DFT results

* ordered Mg2Sn0.5Si0.5O4 (space group F-43m, cubic): r2SCAN (remark: doubtful: it includes the strain energy of another functional's geometry) energy of mixing from Mg2SiO4 and Mg2SnO4 in the Fd-3m structure 32.55 meV/atom